Computed values

Task: estimate the ωB97M-V/SMD//B3LYP-D4 result for Si-N bond breaking by acid hydrolysis (H3O⁺ in water, Si3N4 cluster model Si(NH2)3-NH2) (1 M etchant, 6 more waters treated explicitly, associative channel) (remark: this method missed its lab check).
Answer: ΔGPC relative to isolated reactants (T = 25 °C) -153.1 kJ mol⁻¹